At the PBEsol level, Rh4As4Se3S (space group R3) shows a mean atomic volume of 17.0 A^3/atom.